Hf2VPt [P4/mmm] by DFT (PBEsol) (remark: doubtful: differences from other cells or methods may come from unequal k-meshes, smearings or other settings) -> VRH shear modulus G 59.65 GPa, aggregate Young's modulus Y (VRH) 160.2 GPa, elastic stiffness constant C11 221.0 GPa, elastic stiffness constant C12 161.2 GPa, elastic stiffness constant C13 130.8 GPa, elastic stiffness constant C33 245.4 GPa
In3Al3As4Bi2 [Cm] by PET-OMAD-S (machine-learned potential) -> VRH shear modulus G 21.96 GPa, aggregate Young's modulus Y (VRH) 57.46 GPa, Poisson's ratio (Voigt–Reuss–Hill average) 0.308, polycrystalline longitudinal sound velocity 3.763 km s⁻¹, transverse sound velocity vt of the polycrystalline aggregate 1.981 km s⁻¹, θD^el 216.5 K
CrCo5 [Cmmm] by MACE-MPA-0 (machine-learned potential) -> VRH shear modulus G 114.6 GPa, aggregate Young's modulus Y (VRH) 289.1 GPa, Poisson's ratio (Voigt–Reuss–Hill average) 0.261, polycrystalline longitudinal sound velocity 6.331 km s⁻¹, transverse sound velocity vt of the polycrystalline aggregate 3.600 km s⁻¹, θD^el 538.2 K
ZrTiCrC [P-6m2] by SevenNet-l3i5 (machine-learned potential) (remark: doubtful: it relaxed to a cell whose proportions differ from the given one's by over 8%) -> VRH shear modulus G 48.02 GPa, aggregate Young's modulus Y (VRH) 130.6 GPa, elastic stiffness constant C11 221.1 GPa, elastic stiffness constant C12 108.3 GPa, elastic stiffness constant C13 126.3 GPa, elastic stiffness constant C33 238.7 GPa
AgCuIn2S4 [Ama2] by MACE-MPA-0 (machine-learned potential) -> VRH shear modulus G 17.54 GPa, aggregate Young's modulus Y (VRH) 47.33 GPa, largest normal-mode wavenumber at the simulation cell's Brillouin-zone center 321.4 cm⁻¹, E − E(I-42m ordering) 28.00 meV per atom, Poisson's ratio (Voigt–Reuss–Hill average) 0.349, polycrystalline longitudinal sound velocity 4.024 km s⁻¹
ScInPbCl6 [P312] by DFT (PBEsol) -> VRH shear modulus G 4.94 GPa, aggregate Young's modulus Y (VRH) 13.54 GPa, elastic stiffness constant C11 33.79 GPa, elastic stiffness constant C12 25.42 GPa, elastic stiffness constant C13 12.61 GPa
NbAu [P4/mmm] by MACE-MPA-0 (machine-learned potential) -> VRH shear modulus G 66.17 GPa, aggregate Young's modulus Y (VRH) 178.9 GPa, elastic stiffness constant C11 284.5 GPa, elastic stiffness constant C12 146.1 GPa, elastic stiffness constant C13 170.1 GPa, elastic stiffness constant C33 273.1 GPa
Ti3Cu5Al2 [P4/mmm] by EAM (force field) -> VRH shear modulus G 31.62 GPa, aggregate Young's modulus Y (VRH) 84.55 GPa, elastic stiffness constant C11 129.0 GPa, elastic stiffness constant C12 60.16 GPa, elastic stiffness constant C13 80.66 GPa, elastic stiffness constant C33 87.17 GPa
Ba4SnF10 [I4/m] by PET-MAD-S 1.6 (machine-learned potential) -> VRH shear modulus G 25.87 GPa, aggregate Young's modulus Y (VRH) 68.46 GPa, elastic stiffness constant C11 98.51 GPa, elastic stiffness constant C12 46.71 GPa, elastic stiffness constant C13 48.10 GPa, elastic stiffness constant C33 98.26 GPa
Ba2MgAs2 [Cmc21] by PET-OMat-S (machine-learned potential) -> VRH shear modulus G 20.69 GPa, aggregate Young's modulus Y (VRH) 51.55 GPa, Poisson's ratio (Voigt–Reuss–Hill average) 0.246, polycrystalline longitudinal sound velocity 3.712 km s⁻¹, transverse sound velocity vt of the polycrystalline aggregate 2.155 km s⁻¹, θD^el 220.9 K
HfAg4Zn [F-43m] by PET-OMat-S (machine-learned potential) -> VRH shear modulus G 32.77 GPa, aggregate Young's modulus Y (VRH) 87.84 GPa, elastic stiffness constant C11 119.9 GPa, elastic stiffness constant C12 77.66 GPa, elastic stiffness constant C44 44.00 GPa, Poisson's ratio (Voigt–Reuss–Hill average) 0.340
TaPt7 [C2/m] by EAM (force field) -> VRH shear modulus G 42.51 GPa, aggregate Young's modulus Y (VRH) 120.4 GPa, Poisson's ratio (Voigt–Reuss–Hill average) 0.416, polycrystalline longitudinal sound velocity 3.776 km s⁻¹, transverse sound velocity vt of the polycrystalline aggregate 1.429 km s⁻¹, θD^el 193.9 K
InB4PSb4 [I-4] by MACE-MPA-0 (machine-learned potential) -> VRH shear modulus G 32.36 GPa, aggregate Young's modulus Y (VRH) 86.95 GPa, elastic stiffness constant C11 126.5 GPa, elastic stiffness constant C12 76.60 GPa, elastic stiffness constant C13 75.13 GPa, elastic stiffness constant C33 126.2 GPa
Cd4HgS4Te [Imm2] by PET-OMAD-S (machine-learned potential) -> VRH shear modulus G 14.98 GPa, aggregate Young's modulus Y (VRH) 41.19 GPa, Poisson's ratio (Voigt–Reuss–Hill average) 0.375, polycrystalline longitudinal sound velocity 3.635 km s⁻¹, transverse sound velocity vt of the polycrystalline aggregate 1.627 km s⁻¹, θD^el 183.1 K
Pt2RuAl4 [R3m] by MACE-MPA-0 (machine-learned potential) -> VRH shear modulus G 52.07 GPa, aggregate Young's modulus Y (VRH) 139.6 GPa, elastic stiffness constant C11 193.7 GPa, elastic stiffness constant C12 111.3 GPa, elastic stiffness constant C13 102.3 GPa, elastic stiffness constant C33 319.0 GPa
Hf5Fe4Ga [P4/mmm] by MACE-MPA-0 (machine-learned potential) -> VRH shear modulus G 58.58 GPa, aggregate Young's modulus Y (VRH) 152.8 GPa, elastic stiffness constant C11 229.3 GPa, elastic stiffness constant C12 61.17 GPa, elastic stiffness constant C13 102.6 GPa, elastic stiffness constant C33 177.8 GPa
Mn6GaSn [P4/mmm] by MACE-MPA-0 (machine-learned potential) (remark: not the ground state) -> VRH shear modulus G 59.59 GPa, aggregate Young's modulus Y (VRH) 148.3 GPa, elastic stiffness constant C11 138.8 GPa, elastic stiffness constant C12 73.94 GPa, elastic stiffness constant C13 79.75 GPa, elastic stiffness constant C33 126.7 GPa
Co4Ag3 [I4/mmm] by PET-OMat-S (machine-learned potential) -> VRH shear modulus G 39.00 GPa, aggregate Young's modulus Y (VRH) 105.6 GPa, elastic stiffness constant C11 174.5 GPa, elastic stiffness constant C12 73.16 GPa, elastic stiffness constant C13 112.6 GPa, elastic stiffness constant C33 141.1 GPa
Ti3Co4Cu [R-3m] by PET-OMat-S (machine-learned potential) -> VRH shear modulus G 44.15 GPa, aggregate Young's modulus Y (VRH) 121.9 GPa, elastic stiffness constant C11 265.5 GPa, elastic stiffness constant C12 135.6 GPa, elastic stiffness constant C13 112.5 GPa, elastic stiffness constant C33 278.0 GPa
HfTaSi2C4 [P3m1] by PET-OMat-S (machine-learned potential) -> VRH shear modulus G 66.10 GPa, aggregate Young's modulus Y (VRH) 176.5 GPa, elastic stiffness constant C11 311.8 GPa, elastic stiffness constant C12 100.7 GPa, elastic stiffness constant C13 106.5 GPa, elastic stiffness constant C33 360.2 GPa
Mg2Sn3O8 [C2/m] by SevenNet-l3i5 (machine-learned potential) -> VRH shear modulus G 46.56 GPa, aggregate Young's modulus Y (VRH) 122.6 GPa, Poisson's ratio (Voigt–Reuss–Hill average) 0.317, polycrystalline longitudinal sound velocity 5.746 km s⁻¹, transverse sound velocity vt of the polycrystalline aggregate 2.975 km s⁻¹, θD^el 422.4 K
La2Pt3Cd3 [Amm2] by MACE-MPA-0 (machine-learned potential) -> VRH shear modulus G 18.74 GPa, aggregate Young's modulus Y (VRH) 50.76 GPa, Poisson's ratio (Voigt–Reuss–Hill average) 0.354, polycrystalline longitudinal sound velocity 2.807 km s⁻¹, transverse sound velocity vt of the polycrystalline aggregate 1.333 km s⁻¹, θD^el 155.6 K
ZnGa2GeO6 [P-3m1] by rev-vdW-DF2 -> VRH shear modulus G 41.80 GPa, aggregate Young's modulus Y (VRH) 107.2 GPa, elastic stiffness constant C11 244.1 GPa, elastic stiffness constant C12 111.0 GPa, elastic stiffness constant C13 35.49 GPa, elastic stiffness constant C33 67.53 GPa
Sc3TiSn2N2 [P3m1] by SevenNet-l3i5 (machine-learned potential) -> VRH shear modulus G 52.15 GPa, aggregate Young's modulus Y (VRH) 135.9 GPa, elastic stiffness constant C11 184.5 GPa, elastic stiffness constant C12 91.47 GPa, elastic stiffness constant C13 75.77 GPa, elastic stiffness constant C33 184.1 GPa
RbBaRhF6 [F-43m] by DFT (PBEsol) -> VRH shear modulus G 19.05 GPa, aggregate Young's modulus Y (VRH) 49.45 GPa, elastic stiffness constant C11 70.75 GPa, elastic stiffness constant C12 25.78 GPa, elastic stiffness constant C44 17.06 GPa
MnPd2PtNi4 [P4/mmm] by SevenNet-0 (machine-learned potential) -> VRH shear modulus G 61.68 GPa, aggregate Young's modulus Y (VRH) 165.9 GPa, elastic stiffness constant C11 219.9 GPa, elastic stiffness constant C12 150.2 GPa, elastic stiffness constant C13 159.8 GPa, elastic stiffness constant C33 222.9 GPa
Ni9GeSb2 [P4/mmm] by PET-OMat-S (machine-learned potential) -> VRH shear modulus G 71.51 GPa, aggregate Young's modulus Y (VRH) 188.8 GPa, elastic stiffness constant C11 252.5 GPa, elastic stiffness constant C12 134.5 GPa, elastic stiffness constant C13 137.1 GPa, elastic stiffness constant C33 250.0 GPa
AgMnTe2 [R3m] by SevenNet-l3i5 (machine-learned potential) (remark: not the ground state) -> VRH shear modulus G 12.13 GPa, aggregate Young's modulus Y (VRH) 33.59 GPa, elastic stiffness constant C11 61.39 GPa, elastic stiffness constant C12 33.48 GPa, elastic stiffness constant C13 42.67 GPa, elastic stiffness constant C33 87.09 GPa
Cu3AgCd2Si2Se8 [C2] by PET-OMAD-S (machine-learned potential) -> VRH shear modulus G 21.78 GPa, aggregate Young's modulus Y (VRH) 58.63 GPa, Poisson's ratio (Voigt–Reuss–Hill average) 0.346, polycrystalline longitudinal sound velocity 4.076 km s⁻¹, transverse sound velocity vt of the polycrystalline aggregate 1.980 km s⁻¹, θD^el 234.2 K
KTlI2 [R-3m] by SevenNet-0 (machine-learned potential) -> VRH shear modulus G 2.99 GPa, aggregate Young's modulus Y (VRH) 8.28 GPa, elastic stiffness constant C11 16.68 GPa, elastic stiffness constant C12 8.52 GPa, elastic stiffness constant C13 11.47 GPa, elastic stiffness constant C33 12.80 GPa
WMo2Ni2 [I4mm] by PET-OMat-S (machine-learned potential) -> VRH shear modulus G 89.21 GPa, aggregate Young's modulus Y (VRH) 237.7 GPa, elastic stiffness constant C11 336.2 GPa, elastic stiffness constant C12 224.1 GPa, elastic stiffness constant C13 146.2 GPa, elastic stiffness constant C33 417.1 GPa
LiAlSe2 [I-42d] by MACE-MPA-0 (machine-learned potential) -> VRH shear modulus G 18.28 GPa, aggregate Young's modulus Y (VRH) 46.64 GPa, elastic stiffness constant C11 48.60 GPa, elastic stiffness constant C12 20.72 GPa, elastic stiffness constant C13 31.38 GPa, elastic stiffness constant C33 51.89 GPa